Calculated properties

| Formula | Space group | System | Functional | Result |
|---|---|---|---|---|
| Pb3CdSnS5 | Cm | neutral Pb monovacancy (site 2 of 3), 30-atom simulation cell | DFT (r2SCAN) | average displacement of first-nearest-neighbor atoms away from the defect site 0.115 Å; maximum host-atom displacement Δr_max 0.340 Å |
| Ba2CuO3(100) | Immm | 7.5 Å thin film | r2SCAN+rVV10 | surface energy per unit area 1.2 J m⁻² |
| MgCd2S3 | P-3m1 | (10-10) surface, 13.1 Å film | mTASK | ionization energy 6.4 eV |
| M-yttrium tantalate | - | Mo dopant on a Ta site, 25% Mo-doped | LDA+U+SOC | net spin magnetisation per cell 0.995 μB; largest local magnetic moment (spin contribution) 0.829 μB; largest orbital moment magnitude on any atom 0.047 μB |